MgPbTi₂O₆ (Pmm2) was studied in DFT (PBEsol), where its Debye characteristic temperature from elastic data equals 297.8 K.
Within DFT (PBEsol), K₂NaInBr₄ (P2/m) is found to have a Debye characteristic temperature from elastic data of 159.7 K.
Within DFT-LDA, LuCoH₆ (R3̄m) is found to have a Debye characteristic temperature from elastic data of 509.5 K.
Within MACE-MPA-0 (machine-learned potential), Cs₃BS₂O (Pm) is found to have a Debye characteristic temperature from elastic data of 82.07 K.
Within DFT (PBEsol), RbPS₂ (Cc) is found to have a Debye characteristic temperature from elastic data of 165.3 K.
SrHOBr (P6₃mc) was studied in DFT (PBEsol), where its Debye characteristic temperature from elastic data equals 240.7 K.
Within DFT (PBEsol), TiVC (Cm) is found to have a Debye characteristic temperature from elastic data of 629.1 K.
Sn2Se5 (C2/m) was studied in DFT (PBEsol), where its Debye characteristic temperature from elastic data equals 154.1 K.
Fr₂PIBr₄ (I4mm) was studied in PBE0, where its Debye characteristic temperature from elastic data equals 95.50 K.
Within DFT (PBEsol), AuAlSe₂ (P4₂/m) is found to have a Debye characteristic temperature from elastic data of 120.9 K.
Fr₂CuAgS₄ (Amm2) was studied in HISS, where its Debye characteristic temperature from elastic data equals 117.7 K.
Li₃Hg₂In₃Te₈ (P4̄) was studied in DFT (PBEsol), where its Debye characteristic temperature from elastic data equals 146.4 K.